Computed values

rev-vdW-DF2 run on Al(C2H5)F adsorbed on Al/Ir-terminated IrAl(110) finished: Bader net charge Q_ads = 0.49 e, ΔΦ upon adsorption (1 adsorbate per 1.02 nm²) = -0.17 eV, wavenumber of the stiffest harmonic adsorbate mode = 2974 cm⁻¹
rev-vdW-DF2 run on CH2C(C)OH adsorbed on Rh(211) finished: Bader net charge Q_ads = -0.31 e, ΔΦ upon adsorption (1 adsorbate per 1.07 nm²) = -0.22 eV, wavenumber of the stiffest harmonic adsorbate mode = 3263 cm⁻¹
r²SCAN+rVV10 run on MeOH adsorbed on TiN(111), with a full layer of O in the places of the next N, and H on one O in three, intact molecule, surface coverage 1.08 nm^-2 (remark: an idealized termination) finished: sum of the net atomic Bader charges over the adsorbate = 0.02 e, adsorbate-induced work-function shift, Δφ = 0.01 eV
r²SCAN+rVV10 run on AlF₃ adsorbed on α-cristobalite SiO₂(101) with 4.9 × 10¹⁴ single silanols per cm², intact molecule, surface coverage 0.61 nm^-2 finished: sum of the net atomic Bader charges over the adsorbate = -0.01 e, vacuum-level change caused by the adsorbate = 0.51 eV
rev-vdW-DF2 run on CCCHCHCC adsorbed on Mo(110) finished: Bader net charge Q_ads = -2.53 e, ΔΦ upon adsorption (1 adsorbate per 1.12 nm²) = -0.19 eV, wavenumber of the stiffest harmonic adsorbate mode = 3053 cm⁻¹
rev-vdW-DF2 run on Ru(C₂H₅) adsorbed on the Ru(0001) surface finished: Bader net charge Q_ads = 0.08 e, ΔΦ upon adsorption (1 adsorbate per 1.02 nm²) = -0.85 eV, wavenumber of the stiffest harmonic adsorbate mode = 3076 cm⁻¹
r²SCAN+rVV10 run on adsorption system of HF on hydroxylated HfO₂(1̄11) (monoclinic phase), 2.3 terminal and 2.3 bridging OH nm^-2, intact molecule, surface coverage 0.76 nm^-2 (remark: at best metastable, as a reacted form is lower in r2SCAN+rVV10) finished: sum of the net atomic Bader charges over the adsorbate = -0.04 e, vacuum-level change caused by the adsorbate = 0.11 eV
rev-vdW-DF2 run on SiFI₂ on Si-terminated CoSi₂(111) finished: Bader net charge Q_ads = -0.10 e, ΔΦ upon adsorption (1 adsorbate per 1.12 nm²) = 0.10 eV, wavenumber of the stiffest harmonic adsorbate mode = 784 cm⁻¹
r²SCAN+rVV10 run on InMe3 adsorbed on Si(111), with one Cl on each top Si atom, intact molecule, surface coverage 0.87 nm^-2 (remark: at best metastable, as a reacted form is lower in r2SCAN+rVV10) finished: sum of the net atomic Bader charges over the adsorbate = 0.02 e, vacuum-level change caused by the adsorbate = 0.07 eV
r²SCAN+rVV10 run on benzene adsorbed on bare monoclinic WO3(001), intact molecule, surface coverage 0.92 nm^-2 finished: sum of the net atomic Bader charges over the adsorbate = 0.07 e, vacuum-level change caused by the adsorbate = -0.28 eV
r²SCAN+rVV10 run on SiMe3F adsorbed on β-Si3N4(0001) with 6.0 NH2 and 6.0 NH per nm², intact molecule, surface coverage 0.67 nm^-2 finished: sum of the net atomic Bader charges over the adsorbate = -0.01 e, vacuum-level change caused by the adsorbate = 0.52 eV
rev-vdW-DF2 run on atomic H adsorbed on Si-terminated C54-TiSi2(111) precovered with 4.4 CH3CH(CH3)O per nm², cell cross-section 1.36 nm^2 (remark: the surface itself rearranges; the layer has a lower arrangement that the search missed; the search may have missed a lower arrangement of the layer) finished: Bader net charge Q_ads = -0.65 e, ΔWF on adsorption = 0.06 eV, wavenumber of the stiffest harmonic adsorbate mode = 1461 cm⁻¹
r²SCAN+rVV10 run on aniline adsorbed on hydroxylated monoclinic ZrO2(-111), with 4.5 bridging OH per nm², intact molecule, surface coverage 0.75 nm^-2 (remark: a bond of the surface opens) finished: sum of the net atomic Bader charges over the adsorbate = 0.07 e, vacuum-level change caused by the adsorbate = -0.15 eV
rev-vdW-DF2 run on SiN on Si-terminated TaSi₂(101̄2) finished: Bader net charge Q_ads = -1.24 e, ΔΦ upon adsorption (1 adsorbate per 1.53 nm²) = -0.07 eV, wavenumber of the stiffest harmonic adsorbate mode = 719 cm⁻¹
r²SCAN+rVV10 run on atomic N adsorbed on bare θ-TaN(0001), ending in Ta, θ = 1.12 nm⁻² (remark: the surface is metastable, as it has a lower form) finished: sum of the net atomic Bader charges over the adsorbate = -1.48 e, adsorbate-induced work-function shift, Δφ = -0.03 eV, adsorbate magnetic moment, Hirshfeld spin analysis, magnitude = 0.00 μ_B
r²SCAN+rVV10 run on EtI adsorbed on diamond(100)-(2×1), with one H on each dimer atom, intact molecule, surface coverage 0.99 nm^-2 finished: sum of the net atomic Bader charges over the adsorbate = 0.01 e, vacuum-level change caused by the adsorbate = 0.07 eV
rev-vdW-DF2 run on CH₃CHC adsorbed on Al-terminated theta-CuAl₂(001) finished: Bader net charge Q_ads = -1.69 e, ΔΦ upon adsorption (1 adsorbate per 1.46 nm²) = -0.21 eV, wavenumber of the stiffest harmonic adsorbate mode = 3003 cm⁻¹
rev-vdW-DF2 run on cyclic C(CH₂CH₃)CH₂CH₂CHCH adsorbed on the Co(0001) surface finished: Bader net charge Q_ads = -0.41 e, ΔΦ upon adsorption (1 adsorbate per 0.85 nm²) = -1.17 eV, wavenumber of the stiffest harmonic adsorbate mode = 3005 cm⁻¹
r²SCAN+rVV10 run on B₂H₆ on a Si₀.₅Ge₀.₅(100) slab with Si-bound OH and Ge-bound H on each dimer, on alternating sides of the row, intact molecule, surface coverage 0.82 nm^-2 (remark: one random arrangement of the alloy) finished: sum of the net atomic Bader charges over the adsorbate = 0.00 e, vacuum-level change caused by the adsorbate = 0.13 eV
r²SCAN+rVV10 run on TaCl₅ adsorption complex on clean Ir(111), intact molecule, surface coverage 0.98 nm^-2 finished: sum of the net atomic Bader charges over the adsorbate = -0.22 e, adsorbate-induced work-function shift, Δφ = 0.05 eV
r²SCAN+rVV10 run on HF adsorbed at the bare (110) facet of In₀.₅Ga₀.₅As, intact molecule, surface coverage 0.69 nm^-2 (remark: the alloy is an ordered stand-in) finished: sum of the net atomic Bader charges over the adsorbate = -0.09 e, vacuum-level change caused by the adsorbate = 0.05 eV
r²SCAN+rVV10 run on Y(EtCp)3 adsorbed on bare Cu(111), intact molecule, surface coverage 0.67 nm^-2 finished: sum of the net atomic Bader charges over the adsorbate = 0.05 e, adsorbate-induced work-function shift, Δφ = -1.20 eV
rev-vdW-DF2 run on single Cl atom bound to the Ni/Si-terminated NiSi(111) slab already carrying 2.6 extra Si adatoms per nm², cell cross-section 1.16 nm^2 finished: Bader net charge Q_ads = -0.73 e, ΔWF on adsorption = 0.19 eV, wavenumber of the stiffest harmonic adsorbate mode = 317 cm⁻¹
r²SCAN+rVV10 run on adsorbed CH₃F on amorphous Al₂O₃ at an OH coverage of 7.2 groups per nm², intact molecule, surface coverage 0.90 nm^-2 (remark: one small patch, and a learned potential made the glass; the surface is metastable, as it has a lower form) finished: sum of the net atomic Bader charges over the adsorbate = -0.02 e, vacuum-level change caused by the adsorbate = -0.52 eV